A Te self-interstitial (Te<sub>i</sub>) in CdTe (charge +2, atom: Cd with 4 Te at 2.74 to 3.20 Å, 3.2 Å from the defect) was studied in HSE06 ΔSCF on r²SCAN geometries (remark: such values missed their lab check, which had only other elements; metastable, as the same atoms form a lower defect), where its E<sub>B</sub>(Cd 3d) − E<sub>B</sub>(Cd 3d, perfect crystal) equals 0.99 eV.
The etch step H2O2(g) → H2O (near the surface, with no covalent bond to it) + O (on the site's own Si and its neighbour Si), with the surface's Si-Si parted (the first reaction of H2O2 near the Si-Si back bond of (*Si)(*SiH)SiF2; once the site has reacted with 1 HF) on (110) surface of silicon with every outermost atom terminated by a single hydrogen atom (1.25 nm² supercell) was studied in rev-vdW-DF2//r²SCAN+rVV10 (remark: not checked against measurements), where its initial-state adsorption energy E<sub>ad</sub> (negative for binding) equals -0.31 eV and its reaction energy ΔE<sub>r</sub> (product relative to isolated reactants) equals -5.22 eV.
A recoiling Ga atom in GaP [F-43m] (bonded to 4 P, 144-atom cell at 0 K, kicked along [0.34 0.92 -1], 49° from pointing at a bonded neighbour, on a line that passes 1.0 Å from the Ga atom 3.7 Å ahead, one trajectory after a recoil of 11.9 eV) was studied in r²SCAN molecular dynamics, where its PKA displacement at t = 6.95 fs equals 0.40 Å, its PKA displacement at t = 8.97 fs equals 0.51 Å, its PKA displacement at t = 13.13 fs equals 0.73 Å, its PKA displacement at t = 17.47 fs equals 0.95 Å, its PKA displacement at t = 26.79 fs equals 1.39 Å and its PKA displacement at t = 39.83 fs equals 1.94 Å.
MgZnO<sub>2</sub>, Pmc2₁ phase, with 6.25% of Mg replaced by Ce (1.3 × 10^21 cm^-3) (long-range-ordered alloy, regularly spaced neutral dopants, constrained to the pristine r2SCAN cell, no SO coupling) was studied in DFT-r2SCAN (remark: not checked against measurements; dopant states pin the Fermi level, so the carrier count is an estimate), where its rigid-band Fermi level above the CBM of the pristine host at the same electron density equals 1.005 eV and its rigid-band density of states at the Fermi level of the undoped host at the same electron concentration equals 2.1e+21 per eV per cm³.
CH<sub>2</sub>C(CH)N* → CHC(CH)N* + H* on Co/Si-terminated CoSi<sub>2</sub>(110) was studied in RPBE//rev-vdW-DF2, where its transition-state energy relative to the adsorbed reactant equals 0.68 eV.
Within PBEsol ΔSCF on HSE06 geometries, an In atom (bonded to 6 O at 2.11 to 2.48 Å; 3.6 Å from the defect's centre; 0.3 Å into the amorphous InGaZnO4 from the interface) at an O vacancy with added H (charge +3; 0.6 Å into the amorphous InGaZnO4 from the interface) in a stack of SiO<sub>2</sub> on InGaZnO<sub>4</sub> (both amorphous, model 2) (remark: atoms' shifts narrowly missed their lab check; one small model of the interface; includes a wider rearrangement of the stack; atoms move off their sites; the passivant doesn't stay bonded at the defect; a final state kept from drawing electrons into an empty level) is found to have an In 3d BE shift (reference: mean peak position inside the amorphous InGaZnO<sub>4</sub>, defect absent) of 1.25 eV, an In 3d initial-state shift with respect to the average binding energy in the interior of the amorphous InGaZnO<sub>4</sub> without the defect of 1.12 eV and an In 3d CLS, screening part (ref. mean line inside defect-free a-InGaZnO<sub>4</sub>) of 0.13 eV.
Within DFT-r2SCAN, an extra Rh atom in methyl-doped organosilicate glass (SiCOH) at one CH3 to three Si (defect charge +1, ensemble average over cells) (remark: not checked against measurements; the glass is a bond-switching model) is found to have a ΔE‡ for 10 Å migration from the lowest-energy site of 0.77 eV.
Within PBEsol ΔSCF on r²SCAN+rVV10 geometries, an O atom (bonded to 2 O) of intact adsorbed O3 on bare Si0.5Ge0.5(100), with buckled dimers (p(2×2)) (coverage 0.82 per nm²) (remark: one random arrangement of the alloy; at best metastable, as a reacted form is lower; less sure, as electrons probably drifted into a level that the hole pulls down) is found to have an O 1s core ionization energy (relative to the vacuum level of the surface with no adsorbate, calibrated using one experimental peak) of 537.87 eV.
O diffusion in the Ru bulk was studied in DFT-PBEsol (remark: the same calculation in r2SCAN missed its lab check), where its hopping barrier of interstitial O equals 1.04 eV.
Within DFT-HSE06, an O-vacancy–2H complex near the interface of an Al<sub>2</sub>SiO<sub>5</sub> overlayer on GaN(0001) (0.8 Å deep in a-Al<sub>2</sub>SiO<sub>5</sub> on Ga-face GaN (0001), interface 1) (remark: one site in one model; the passivant doesn't stay bonded at the defect; its depth differs with its charge; this method missed its lab check) is found to have an isotropic Ga-69 hyperfine coupling constant of the atom with the largest spin density, charge state +3 of 2558.1 MHz.
CH<sub>3</sub>N(CH<sub>3</sub>)CHC(CH<sub>2</sub>)O(ads) → CH<sub>3</sub>N(CH<sub>2</sub>)CHC(CH<sub>2</sub>)O(ads) + H(ads) on NiSi(010) (Ni/Si termination, b < a < c) was studied in harmonic transition-state theory on rev-vdW-DF2 (remark: this method missed its lab check on barriers), where its log10(k<sub>f</sub>/s⁻¹) at 200 °C equals 2.0, its log10(k<sub>f</sub>/s⁻¹) at 300 °C equals 4.1, its log10(k<sub>f</sub>/s⁻¹) at 400 °C equals 5.5 and its common logarithm of the rate constant of the back reaction in s⁻¹ per site, at 300 °C and unit coverages equals -0.1.
N on O's site in amorphous Ga-Zn oxide (Ga:Zn = 5:1) was studied in HISS (remark: a learned potential made the glass; not checked against measurements, and a related check on crystals missed; a single hole may be bound too weakly), where its configurational standard deviation over sites of the effective U equals 0.55 eV.
Within r²SCAN+rVV10//rev-vdW-DF2, CH<sub>3</sub>CH<sub>2</sub>CH<sub>2</sub>* → CH<sub>3</sub>CHCH<sub>2</sub>* + H* on Si/Ti-terminated Ti<sub>5</sub>Si<sub>3</sub>(0001) (remark: not checked against measurements; run without spin, with rev-vdW-DF2's change with spin added; the program warned about an electronic state) is found to have an energy of reaction with all species adsorbed separately of -0.73 eV.
Within DFT-r2SCAN, Si solute at the Σ5 (310)[001] STGB in bcc W (interstitial, 3.15 solute atoms/nm²) (remark: the solute changed the boundary's structure) is found to have a nearest-neighbor Si-W distance (shortest) of 2.45 Å, a Bader charge of the Si solute of -0.78 e and an increase in normal expansion over the pure, solute-free grain boundary of 0.28 Å.
Rh replacing B (Rh<sub>B</sub>) in NbB<sub>2</sub> [P6/mmm] was studied in DFT-r2SCAN, where its QTAIM atomic charge q(Rh) equals -1.29 e, its magnetic moment on the Rh atom equals 0 Bohr magnetons, its relaxation volume ΔV<sub>rel</sub> equals 13.5 Å³ and its shortest Rh-B interatomic distance equals 1.98 Å.
The nearest metal to an H on metal at an O vacancy holding two H (charge 0) in amorphous In-Ga-Zn-O (In:Ga:Zn = 2:1:2) was studied in HSE06 on r²SCAN geometries (remark: such values missed their lab check, which had only other elements; a learned potential made the glass; some sites include a lasting rearrangement of the glass), where its mean absolute ¹¹⁵In NQCC (C_Q) for 7 sites occupied by In equals 296 MHz, its smallest ¹¹⁵In NMR quadrupolar coupling magnitude C_Q among 7 sites where the atom in question is indium equals 122 MHz, its magnitude of the ¹¹⁵In NQCC C_Q, highest of 7 In-occupied sites equals 493 MHz and its 1σ scatter of absolute ¹¹⁵In C_Q values over 7 sites occupied by In equals 139 MHz.